Computed values

| Compound | Space group | Theory | Result |
|---|---|---|---|
| tetragonal Mn2Fe | I4/mmm, no. 139 | r2SCAN | average Bader charge of Mn 0.12 e; average Bader charge of Fe -0.25 e |
| rhombohedral HgBiAs | R3m, no. 160 | r2SCAN+rVV10 | average Bader charge of Hg -0.05 e; average Bader charge of Bi 0.46 e; average Bader charge of As -0.41 e |
| orthorhombic Nb12Al3Sn | Pmmm, no. 47 | r2SCAN | average Bader charge of Nb 0.13 e; average Bader charge of Al -0.15 e; average Bader charge of Sn -1.06 e |
| orthorhombic Ca2MnAlSe5 | Cmc21, no. 36 | r2SCAN | average Bader charge of Ca 1.52 e; average Bader charge of Mn 1.19 e; average Bader charge of Al 2.24 e; average Bader charge of Se -1.29 e |
| monoclinic Hf6Fe2N | P21/c, no. 14 | r2SCAN | average Bader charge of Hf 1.06 e; average Bader charge of Fe -2.20 e; average Bader charge of N -1.96 e |
| hexagonal YbCuAl | P-62m, no. 189 | r2SCAN | average Bader charge of Yb 1.28 e; average Bader charge of Cu -1.63 e; average Bader charge of Al 0.34 e |
| rhombohedral ScHf3Te8 | R-3m, no. 166 | r2SCAN+rVV10 | average Bader charge of Sc 1.65 e; average Bader charge of Hf 1.81 e; average Bader charge of Te -0.88 e |
| triclinic K8Li3Cr4O16 | P1, no. 1 | r2SCAN+U | average Bader charge of K 0.86 e; average Bader charge of Li 0.89 e; average Bader charge of Cr 2.08 e; average Bader charge of O -1.12 e |